LaTiNbO$_{6}$ (P312, trigonal) by r2SCAN -> enthalpy of formation -3.37 eV atom⁻¹
AgCl$_{2}$ (P4$_{2}$/m, tetragonal) by HSE06 -> volume per atom 32.3 Å3/atom
Fr$_{2}$BiNpO$_{6}$ (Fm-3m, cubic) by r2SCAN -> magnetic moment 0.00 μB/atom
CoTl8O (C2/m) by r2SCAN -> enthalpy of formation -0.16 eV atom⁻¹
La2Ag2Zn (P4/mbm) by r2SCAN -> volume per atom 26.2 Å3/atom
HfFeP (Pnma) by r2SCAN -> largest atomic magnetic moment 2.13 μ_B, μ_0M_s 0.00 T, spin polarization ratio at the Fermi energy (absolute value) 0.0 %, min(E$_{non}$-FM) − E$_{FM}$ -49 meV per magnetic atom
SmFe2SiC (Cmcm), no spin by PBE -> bulk modulus B 169 GPa
Co$_{3}$Ru (P6$_{3}$/mmc, hexagonal), double counting: fixed, kelvin: 600 by PBEsol+DMFT at 600 K with a fixed double counting, paramagnetic -> DMFT gap in the paramagnetic phase 0.0 eV, correlation-induced mass enhancement calculated with DMFT 1.8, γ$_{DMFT}$ per f.u. 45.0 mJ/(mol K²), largest persistent on-site moment along one axis in the paramagnetic DMFT solution 0.6 μ_B, largest equal-time local moment along one axis in DMFT 1.59 μ_B